orthorhombic ZnAlSbTe (space group Pmn2$_{1}$, #31) was studied in G0W0 with the Wannier-Mott model (from r2SCAN) (remark: with the binding by the Wannier-Mott model), where its calculated optical band gap (G0W0-BSE) equals 2.34 eV and its lowest G₀W₀-BSE excitation energy at Q = 0 equals 2.34 eV.
LiSi3As3 (space group Cmc21) was studied in r2SCAN+rVV10, where its mass per unit volume equals 3.38 g/cm^3, its E$_{hull}$ (compound itself excluded from the hull) equals 33 meV/atom and its atomisation energy per atom equals 3.83 eV atom⁻¹.